| Compound | Symmetry | Method | Result |
|---|---|---|---|
| Ba2SrPt4Sb3 | P-4m2 | r2SCAN+rVV10 | plasma frequency ω$_{p}$ 3.26 eV; root-mean-square Fermi velocity 4.93 ×10⁵ m/s; resistivity–mean free path product (ρλ) 24.5 ×10⁻¹⁶ Ω m²; minimum plasma energy ħω_p 2.76 eV; plasma frequency along the direction where it is highest 3.48 eV; electrical resistivity times electron mean free path (ρ·λ) for transport along the best axis 19.8 ×10⁻¹⁶ Ω m² |
| Ba$_{3}$FeRu$_{2}$O$_{9}$ | P6$_{3}$mc | r2SCAN+U | plasma frequency ω$_{p}$ 1.74 eV; root-mean-square Fermi velocity 3.14 ×10⁵ m/s; resistivity–mean free path product (ρλ) 51.5 ×10⁻¹⁶ Ω m²; minimum plasma energy ħω_p 0.05 eV; plasma frequency along the direction where it is highest 2.13 eV; electrical resistivity times electron mean free path (ρ·λ) for transport along the best axis 34.4 ×10⁻¹⁶ Ω m² |
| SrIrGa$_{4}$ | Cmcm | r²SCAN | plasma frequency ω$_{p}$ 4.43 eV; root-mean-square Fermi velocity 6.13 ×10⁵ m/s; resistivity–mean free path product (ρλ) 16.4 ×10⁻¹⁶ Ω m²; minimum plasma energy ħω_p 3.51 eV; plasma frequency along the direction where it is highest 5.55 eV; electrical resistivity times electron mean free path (ρ·λ) for transport along the best axis 10.5 ×10⁻¹⁶ Ω m² |
| ScW$_{4}$Mo$_{5}$ | P4/mmm | r²SCAN | plasma frequency ω$_{p}$ 4.40 eV; root-mean-square Fermi velocity 4.78 ×10⁵ m/s; resistivity–mean free path product (ρλ) 13.3 ×10⁻¹⁶ Ω m²; minimum plasma energy ħω_p 2.43 eV; plasma frequency along the direction where it is highest 5.11 eV; electrical resistivity times electron mean free path (ρ·λ) for transport along the best axis 9.94 ×10⁻¹⁶ Ω m² |
| La$_{3}$Pd$_{2}$Au | R-3c | r²SCAN | plasma frequency ω$_{p}$ 2.61 eV; root-mean-square Fermi velocity 2.88 ×10⁵ m/s; resistivity–mean free path product (ρλ) 22.1 ×10⁻¹⁶ Ω m²; minimum plasma energy ħω_p 2.28 eV; plasma frequency along the direction where it is highest 3.17 eV; electrical resistivity times electron mean free path (ρ·λ) for transport along the best axis 14.7 ×10⁻¹⁶ Ω m² |
| ScHfFeCu | P4mm | r²SCAN | plasma frequency ω$_{p}$ 4.96 eV; root-mean-square Fermi velocity 4.74 ×10⁵ m/s; resistivity–mean free path product (ρλ) 9.95 ×10⁻¹⁶ Ω m²; minimum plasma energy ħω_p 4.95 eV; plasma frequency along the direction where it is highest 4.97 eV; electrical resistivity times electron mean free path (ρ·λ) for transport along the best axis 9.22 ×10⁻¹⁶ Ω m² |
| NdPt$_{2}$Si$_{2}$ | P4/nmm | r²SCAN | plasma frequency ω$_{p}$ 4.81 eV; root-mean-square Fermi velocity 5.74 ×10⁵ m/s; resistivity–mean free path product (ρλ) 13.0 ×10⁻¹⁶ Ω m²; minimum plasma energy ħω_p 3.13 eV; plasma frequency along the direction where it is highest 5.46 eV; electrical resistivity times electron mean free path (ρ·λ) for transport along the best axis 10.3 ×10⁻¹⁶ Ω m² |
| Mg$_{2}$Ag$_{5}$In | Pbam | r²SCAN | plasma frequency ω$_{p}$ 7.23 eV; root-mean-square Fermi velocity 11.9 ×10⁵ m/s; resistivity–mean free path product (ρλ) 11.6 ×10⁻¹⁶ Ω m²; minimum plasma energy ħω_p 7.11 eV; plasma frequency along the direction where it is highest 7.45 eV; electrical resistivity times electron mean free path (ρ·λ) for transport along the best axis 10.9 ×10⁻¹⁶ Ω m² |
| Sc$_{2}$Rh$_{4}$GaSn | R-3m | r²SCAN | plasma frequency ω$_{p}$ 3.82 eV; root-mean-square Fermi velocity 3.36 ×10⁵ m/s; resistivity–mean free path product (ρλ) 13.5 ×10⁻¹⁶ Ω m²; minimum plasma energy ħω_p 3.80 eV; plasma frequency along the direction where it is highest 3.88 eV; electrical resistivity times electron mean free path (ρ·λ) for transport along the best axis 13.3 ×10⁻¹⁶ Ω m² |
| HfCo$_{4}$Rh | F-43m | r²SCAN | plasma frequency ω$_{p}$ 3.34 eV; root-mean-square Fermi velocity 2.86 ×10⁵ m/s; resistivity–mean free path product (ρλ) 16.5 ×10⁻¹⁶ Ω m²; current spin polarization 62 % |
| Y2Sc2BiSb | I4mm | r2SCAN+rVV10 | plasma frequency ω$_{p}$ 2.72 eV; root-mean-square Fermi velocity 3.07 ×10⁵ m/s; resistivity–mean free path product (ρλ) 21.8 ×10⁻¹⁶ Ω m²; minimum plasma energy ħω_p 2.06 eV; plasma frequency along the direction where it is highest 2.99 eV; electrical resistivity times electron mean free path (ρ·λ) for transport along the best axis 17.7 ×10⁻¹⁶ Ω m² |
| La$_{6}$SnBi | P4/mmm | r²SCAN | plasma frequency ω$_{p}$ 4.08 eV; root-mean-square Fermi velocity 4.03 ×10⁵ m/s; resistivity–mean free path product (ρλ) 12.7 ×10⁻¹⁶ Ω m²; minimum plasma energy ħω_p 3.83 eV; plasma frequency along the direction where it is highest 4.19 eV; electrical resistivity times electron mean free path (ρ·λ) for transport along the best axis 11.9 ×10⁻¹⁶ Ω m² |